Simulation summary

Pt$_{3}$Sn$_{2}$Pb (R32, no. 155) was studied in MACE-MPA-0 (machine-learned potential), where its formation energy equals -0.5 eV atom⁻¹. Be$_{8}$SeO$_{7}$ (P3m1, no. 156) was studied in DFT (PBEsol), where its static dielectric constant κ equals 9.